DFT results

pristine GaAs (110) facet, surface As atom (bonded to 3 Ga, and to Ga of the adsorbate; 0.2 Å below the adsorbate-free surface's top heavy atom) beside reacted GaMe3 (split into C2H6Ga (on As) and CH3 (on Ga)), adsorbed at a surface density of 0.74 × 10¹⁴ per cm² by PBEsol ΔSCF on r2SCAN+rVV10 geometries (remark: its lab check passed, but had no case like this; its calibration, in a metal, may not carry over; other products may be lower) => arsenic 3d5/2 ionisation energy referred to the adsorbate-free surface's vacuum level after calibration against a single measured line 45.93 eV
clean Mo(110), As atom (bonded to 4 Mo of the surface) of reacted AsH3 (split into As (on Mo) and 3 × H (on Mo)), adsorbed at a surface density of 0.89 × 10¹⁴ per cm² by PBEsol ΔSCF on r2SCAN+rVV10 geometries (remark: its lab check passed, but had no case like this; its calibration, in a metal, may not carry over; other products may be lower) => binding energy E$_b$ of the arsenic 3d5/2 level with respect to the Fermi energy after calibration to one experimental line 40.29 eV
(2×2) phase of fcc-site O on Ir(111) at 1/4 ML coverage, As atom (bonded to 3 H, and to Ir of the surface) of intact adsorbed AsH3, adsorbed at a surface density of 0.98 × 10¹⁴ per cm² by r2SCAN ΔSCF on r2SCAN+rVV10 geometries (remark: its lab check passed, but had no case like this; its calibration, in a metal, may not carry over) => binding energy E$_b$ of the arsenic 3d5/2 level with respect to the Fermi energy after calibration to one experimental line 42.49 eV
bare, unpassivated NiSi(010) (space group No. 62, Pnma setting, b shortest), As atom (bonded to 3 H, and to Ni of the surface) of intact adsorbed AsH3, adsorbed at a surface density of 0.89 × 10¹⁴ per cm² by RPBE ΔSCF on r2SCAN+rVV10 geometries (remark: its lab check passed, but had no case like this; the thin slab distorts; the surface is metastable, as it has a lower form; its calibration, in a metal, may not carry over; at best metastable, as a reacted form is lower) => binding energy E$_b$ of the arsenic 3d5/2 level with respect to the Fermi energy after calibration to one experimental line 42.63 eV
clean Ru(0001), As atom (bonded to 3 Ru of the surface) of reacted AsH3 (split into As (on Ru) and 3 × H (on Ru)), adsorbed at a surface density of 0.99 × 10¹⁴ per cm² by RPBE ΔSCF on r2SCAN+rVV10 geometries (remark: its lab check passed, but had no case like this; its calibration, in a metal, may not carry over; other products may be lower) => binding energy E$_b$ of the arsenic 3d5/2 level with respect to the Fermi energy after calibration to one experimental line 40.32 eV
clean CoSi$_2$(111) with the surface stacking sequence Si/Co/Si, As atom (bonded to 3 H, and to Co of the surface) of intact adsorbed AsH3, adsorbed at a surface density of 0.91 × 10¹⁴ per cm² by r2SCAN ΔSCF on r2SCAN+rVV10 geometries (remark: its lab check passed, but had no case like this; its calibration, in a metal, may not carry over) => binding energy E$_b$ of the arsenic 3d5/2 level with respect to the Fermi energy after calibration to one experimental line 42.53 eV
pristine In$_{0.5}$Ga$_{0.5}$As (110) facet, surface As atom (bonded to Ga and 2 In; level with the surface's top heavy atom; one of 3 alike) by PBEsol ΔSCF on r2SCAN+rVV10 geometries (remark: its lab check passed, but had no case like this; the alloy is an ordered stand-in; its calibration, in a metal, may not carry over) => As 3d5/2 BE (vs. E$_{vac}$, one-point calibration to experiment) 45.40 eV
bare cubic TaN(100), distorted, As atom (in AsH2; bonded to 2 H, and to 2 Ta of the surface) of reacted AsH3 (split into AsH2 (on Ta) and H (on Ta)), coverage 0.65 per nm² by RPBE ΔSCF on r2SCAN+rVV10 geometries (remark: its lab check passed, but had no case like this; the thin slab distorts; the surface is metastable, as it has a lower form; the slab is probably too thin, so it may be 0.4 eV off; its calibration, in a metal, may not carry over; other products may be lower) => binding energy E$_b$ of the arsenic 3d5/2 level with respect to the Fermi energy after calibration to one experimental line 41.87 eV
bare (001) surface of C54-TiSi$_2$, As atom (bonded to 3 H, and to Ti of the surface) of intact adsorbed AsH3, adsorbed at a surface density of 0.64 × 10¹⁴ per cm² by r2SCAN ΔSCF on r2SCAN+rVV10 geometries (remark: its lab check passed, but had no case like this; the thin slab distorts; the surface is metastable, as it has a lower form; its calibration, in a metal, may not carry over; at best metastable, as a reacted form is lower) => binding energy E$_b$ of the arsenic 3d5/2 level with respect to the Fermi energy after calibration to one experimental line 43.01 eV
clean Si(100)-p(2×2) with buckled dimers, As atom (in AsH2; bonded to 2 H, and to Si of the surface) of reacted AsH3 (split into AsH2 (on Si) and H (on Si)), adsorbed at a surface density of 0.85 × 10¹⁴ per cm² by PBEsol ΔSCF on r2SCAN+rVV10 geometries (remark: its lab check passed, but had no case like this; its calibration, in a metal, may not carry over; other products may be lower) => arsenic 3d5/2 ionisation energy referred to the adsorbate-free surface's vacuum level after calibration against a single measured line 46.38 eV